When a C atom (in C12H14Hf; bonded to 3 C and Hf; one of 2 alike) of the adsorbed product of the step O-Hf(MeCp)2(OMe)* + H → O-Hf(MeCp)2* + MeOH (earlier: Hf(MeCp)2Me(OMe) binds at O-H and loses Me as CH4) on silanol-terminated SiO2 (α-cristobalite, (101) face) with 4.9 single ≡Si–OH sites per nm² (surface concentration Γ = 0.61 nm⁻²) is calculated with r2SCAN+rVV10 (remark: the product may have lower forms), the shortest C–C bond length is 1.42 Å, the C-C bond length (max) is 1.50 Å, the length of the C–Hf bond is 2.53 Å and the vertical distance above the highest heavy atom of the adsorbate-free surface is 2.0 Å. When substitutional Nb on the Hf site in monoclinic hafnia (#14) (total spin moment of 1 μB in the 0 charge state and 2 μB in the -1 charge state) is calculated with r²SCAN, the generalised configuration coordinate offset ΔQ between the 0 and -1 charge states is 1.43 amu^½ Å and the maximum displacement of any atom between the q = 0 and q = -1 geometries is 0.10 Å. When N on O's site in amorphous InGaZnO4 (cooled at 270 K/ps) (at an O site originally bonded to Ga at 1.84 Å, Zn at 1.98 Å, Zn at 2.15 Å, In at 2.20 Å) is calculated with HSE (remark: a learned potential made the glass; not checked against measurements, and a related check on crystals missed; the RPA puts such levels lower in energy; one site in one model), the trap depth Ec − Et (-/+) is 1.16 eV. We ran rev-vdW-DF2//r2SCAN+rVV10 on the etch step *RuO2 + *F → RuO2F(g) (the Ru is an adatom, and takes F from the terrace) on Ru(0001) + 4.0 F nm⁻² (terrace) (A = 1.01 nm² per surface cell) (remark: not checked against measurements; a structure isn't fully relaxed) and found that its energy change of the surface reaction up to the adsorbed products, without desorption is 0.44 eV. We ran HSE06+D3(BJ)//r2SCAN+rVV10 on a 2-atom titanium cluster supported on hydroxylated α-Al2O3(0001) bearing 15.3 bridging OH per square nanometre (lowest-energy motif found, surface reactions not excluded) (remark: the same calculation in r2SCAN+rVV10 missed its lab check; it reacts with the surface, and a lower structure may well be missing) and found that its cluster binding energy per atom vs. separated adatoms on the surface (positive = bound) is 1.86 eV and its cluster binding energy per atom with respect to atoms in vacuum (> 0 if bound) is 3.25 eV. When antipolar orthorhombic (Pbca) ZrO2 with Y on 6.25% of the cation sites and compensating vacancies on 1.56% of the O sites (clamped to the polar phase's (001) plane at -1% biaxial strain, in its own lowest orientation, one quasi-random Zr30Y2O63 cell) is calculated with r2SCAN+rVV10 (remark: not checked against measurements), the relative energy (polar Pca2_1 film = 0) is -13.6 meV per formula unit. When SiOC(CF3)(CHC(CF3)(O)) on Cu(111) is calculated with rev-vdW-DF2 (remark: some starts fell apart, so it may be short-lived), the longest C–F bond in the adsorbed species is 1.36 Å. When the gas-phase dissociative electron attachment e⁻ + SiH3Ph → SiH3⁻ + Ph is calculated with r2SCAN-D4//ωB97X-D3(BJ) (remark: not checked against measurements), the 0 K thermochemical limit for the reaction is 2.53 eV. We ran scalar-relativistic MP2 on an isolated neutral F–Ne atom pair (head-on approach along the lowest potential curve found, at the stated c.m. energy) (remark: not checked against measurements) and found that its classical turning point at 1 eV is 1.695 Å, its classical turning point at 3 eV is 1.456 Å, its classical turning point at 10 eV is 1.194 Å, its classical turning point at 30 eV is 0.901 Å, its classical turning point at 100 eV is 0.645 Å and its classical turning point at 300 eV is 0.4659 Å. When the etch step (*Si)2(*SiH)CF + HF(g) → (*Si)(*SiH)CHF + *SiF (HF breaking the C-Si back bond; C in place of the reacting Si atom) on Si(100)-2×1 with the dangling bond of every dimer atom saturated by one H (1.18 nm² slab model) is calculated with r2SCAN+rVV10 (remark: its k-points omit Γ, so the gap may be too wide), the highest occupied level of the slab relative to the vacuum level before reaction is -5.44 eV and the position of the slab's lowest empty level prior to reaction, with the vacuum level set to zero is -3.82 eV. We ran HSE06 on r2SCAN+rVV10 geometries on the perovskite modification of GdScO3 (biaxially strained (001) film, ε = 0%, Pnma structure) (remark: not checked against measurements; functionals give different space groups; 4f levels left out) and found that its calculated band-gap energy is 6.33 eV. We ran r²SCAN on a complex of a vacancy on the Si sublattice and substitutional O on the N site in beta-silicon nitride (defect charge -3, Cs point symmetry) (remark: further local modes may be missing) and found that its average O–Si bond length over 2 bonds to the defect O is 1.625 Å and its total spin moment m_spin is 0 μ_B. We ran r²SCAN on P at an interstitial site in zinc-blende aluminum arsenide (#216) and found that its shortest P–Al bond length, q = 0 is 2.27 Å and its shortest P–Al bond length, q = -1 is 2.22 Å. When polar o-HfO2 with 6.25% of the cations replaced by Ti (film orientation (001), -1% biaxial strain, Hf30Ti2O64 simulation cell, one quasi-random structure) is calculated with r2SCAN+rVV10, the mass density ρ is 10.380 g/cm³ and the effective polar-mode frequency is 314 cm^-1. When an isolated neutral Be–In atom pair (lowest-energy state found, with respect to the isolated atoms) is calculated with scalar-relativistic MP2 (remark: not checked against measurements), the V(r = 1.5 Å) is 6.077 eV, the V(r = 1.6 Å) is 4.139 eV, the V(r = 1.8 Å) is 1.892 eV, the V(r = 2 Å) is 0.856 eV, the V(r = 2.2 Å) is 0.201 eV and the V(r = 2.4 Å) is -0.148 eV. When a (11-20)-cut slab of B4 (wurtzite, P63mc) ZnO with 10 cationic layers and vacuum on both sides (29 Å² surface cell, 1 O swapped for NH on each of the top and bottom faces) is calculated with r2SCAN on r2SCAN+rVV10 geometries (remark: not checked against measurements), the surface energy (mean of both faces, relative to the crystal and free NH3 and H2O at 0 K) is 1.37 J/m^2, the energy relative to the bulk wurtzite (P63mc) phase and free NH3 and H2O at 0 K is 249.3 meV per cation and the ΔE_rxn of the bare slab with NH3, evolving H2O, per O exchanged for NH (negative if exothermic) is 0.377 eV. When the aqueous cleavage of the Sn-O bond of Sn(OH)3-OZn(OH)(H2O)2 (a cluster model of an oxide of In, Ga, Zn or Sn, such as IGZO or ITO) by HF (3 further explicit waters, etchant at 1 mol/L, a path on which the metal first binds the new group) is calculated with ωB97M-V/C-PCM//B3LYP-D4 (remark: this method missed its lab check; includes the metal's uptake of water; the metal may hold too few waters; forms with a further bridge, which can be much lower, were left out), the ΔGRC relative to isolated reactants (T = 25 °C) is -123.9 kJ/mol, the G_rel of the 1st TS (forming Sn–F bond, 25 °C, zero at separated reactants) is -71.6 kJ/mol, the ΔG of the first intermediate (bond unbroken, new non-aqua ligand on the metal) vs. separated reactants at 25 °C is -149.5 kJ/mol, the ΔG(TS2, 2 H transfers) vs. separated reactants at 25 °C is -79.0 kJ/mol, the G(INT2) − G(separated reactants) at 25 °C (bond intact, new non-aqua ligand on the metal) is -85.7 kJ/mol and the Gibbs free energy of TS3 (Sn-O bond cleavage) relative to the separated reactants at 25 °C is -84.2 kJ/mol. We ran rev-vdW-DF2//r2SCAN+rVV10 on the reaction H(surface) + HBr(g) → Br(surface) + H2(g) on 2×1-reconstructed Si0.5Ge0.5(100) surface, one H per dimer atom, after 4.9 H per square nanometre are replaced by Br (A = 1.23 nm² per surface cell) (remark: r2SCAN+rVV10 missed its lab check on metals; one random arrangement of the alloy) and found that its coverage-averaged reaction energy, 0 → this coverage is -0.87 eV and its mean ΔE_rxn from 3.3 nm⁻² up to this coverage is -0.77 eV. We ran r2SCAN+rVV10 on isolated Cu_ad on Rh(111) (biaxial tension, ε = 3%) (remark: this method missed its lab check on metal adatoms; the slab's magnetism may be an artefact) and found that its ΔE_ads from the free atom (negative = exothermic) is -3.451 eV. When the reaction Co(tmeda)Cl2* → Co(CH3N(CH3)CH2CHN(CH3)CH3)Cl2* + H* on Al/Co-terminated CoAl(110) (tmeda: tetramethylethylenediamine) is calculated with RPBE//rev-vdW-DF2 (remark: may include the slab's own magnetism), the forward barrier Ea,fwd, referenced to the adsorbed reactant is 2.38 eV. We ran ωB97M-V/SMD//B3LYP-D4 with 12 explicit outer waters and a learned potential's vibrations on the aqueous conversion of [Ru(C4H13N3)(H2O)3]³⁺ (octahedral, doublet, ligand bound by 3 amine N) to [Ru(C4H14N3)(OH)(H2O)3]³⁺ (octahedral, doublet, ligand bound by 2 amine N, protonated at amine N) (balanced by liquid water; ligand, in any protonation state: diethylenetriamine) (remark: not checked against measurements; unsure by about 10 kJ/mol) and found that its standard-state Gibbs free energy change (25 °C) is 28.0 kJ/mol. When the gas-phase dissociative ionization e⁻ + HfCp2Br2 → HfCpBr2⁺ + Cp + 2 e⁻ is calculated with ωB97M-V//ωB97X-D3(BJ) (remark: not checked against measurements), the 0 K thermochemical limit for the reaction is 10.71 eV. When an O atom (bonded to 4 Zn at 1.89 to 2.40 Å) in amorphous indium gallium zinc oxide with an atomic ratio of In:Ga:Zn = 1:1:2 (undefected host, quenched structure no. 2) is calculated with LAK on r2SCAN geometries (remark: such values missed their lab check; a learned potential made the glass), the C_Q(¹⁷O) is 1.02 MHz. We ran LDA on r2SCAN+rVV10 geometries on a Pca2_1 Hf0.5Zr0.5O2 (010) slab in vacuum (6 cation layers) (polarization along the c axis, alternating Hf/Zr layers, coverage of 1 HF per 27 Å² on each surface) (remark: not checked against measurements; sensitive to the arrangement of H) and found that its magnitude of the vacuum-level offset between the two faces is 0.00 eV.